CuZn$_{4}$S$_{4}$F (P2$_{1}$3); r²SCAN; B$_{0}$ 69 GPa
Ca7Ta8O27 (R3m); HSE06; calculated band gap 3.08 eV
Be$_{2}$B$_{2}$O$_{5}$ (C2/c); r²SCAN; calculated band gap 6.18 eV
SiCl$_{2}$ (Pnma); r2SCAN+rVV10; E$_{f}$ -1.18 eV/atom
(112) MnAlSi surface (P4/nmm); r²SCAN; γ$_{surf}$ 1.68 J/m²
Lu$_{2}$CoRuGa$_{2}$ (Pmc2$_{1}$); r²SCAN; E$_{f}$ -0.53 eV/atom
Al$_{4}$TaN$_{5}$ (P3m1); r²SCAN; calculated band gap 0.45 eV
(111) Ir$_{5}$Al$_{8}$ surface (Pm-3m), slab: large; BEEF-vdW, on RPBE's structures; BEEF-vdW fluorine adsorption energy E$_{ads}$ -1.65 eV
Ag$_{14}$Hg$_{7}$RuSi$_{6}$O$_{28}$ (C2); HSE06; calculated band gap 0.00 eV
MgAl$_{2}$O$_{4}$ (R3m); r²SCAN; mass density 3.58 g cm⁻³; signed distance to the hull of all other phases (positive above) 24 meV/atom; cohesive energy per atom 6.12 eV/atom; vs experimental value: MgAl2O4 (Fd-3m): cohesive energy 6.101 eV per atom; MgAl2O4 (spinel, Fd-3m): density 3.58 g/cm³ (transparent ceramic)
ordered Ge$_{0.5}$Si$_{0.5}$O$_{2}$ (P3$_{1}$21); DD-r2SCANH with spin-orbit coupling; smallest vertical gap relative to the band gap E$_{g}$, both from DD-r2SCANH 0.12 eV
(310) Nb$_{4}$N$_{5}$ surface (I4/m); RPBE; RPBE ΔE$_{ads}$(*H) -0.12 eV